{"compound": "rock salt lanthanum antimonide", "method": "r2SCAN+rVV10", "computed energy band gap [eV]": 0.0, "measured": "band gap = 0 eV (NaCl type, a metal, no gap)"}
{"compound": "RbErZnSe₃(041)", "space_group": "No. 63", "method": "r2SCAN+rVV10", "remark": "perhaps lowered by a distortion", "E_surf [J/m²]": 0.5}